Calculated properties

r2SCAN+D4 gives GaAlTe5 [I-4] a static dielectric constant of 20.5.

PBEsol gives SrCsCO3F [P-6m2] (+0.75% biaxial strain in the (11-20) plane) a static dielectric constant of 7.5.

PBEsol gives K2SiF2Cl4 [C2/m] a static dielectric constant of 6.6.

PBEsol gives Ta2YLaO8 [P2] (-2.4% biaxial strain in the (001) plane) a static dielectric constant of 16.2.

r2SCAN+D3(BJ)-ATM gives TaCa2KO5 [Immm] a static dielectric constant of 21.2.

PBEsol gives CsCl3 [R-3m] a static dielectric constant of 8.9.

PBEsol predicts that Ra2LaSbO6 [R-3] (-1.5% uniaxial strain along [11-20]) has a static dielectric constant of 25.5.

r2SCAN+D3(BJ)-ATM gives Zn3SSeTe [Cm] (+3.38% shear strain between [001] and [010]) a static dielectric constant of 9.7.

r2SCAN gives MgIn2SeSTe2 [P1] a static dielectric constant of 9.6.

PBEsol gives NbRuAs [F-43m] a static dielectric constant of 36.1.

PBEsol predicts that CaSr2F6 [Immm] has a static dielectric constant of 7.9.

r2SCAN gives lutetium(III) sulfide (Lu2S3) [R-3] a static dielectric constant of 13.8.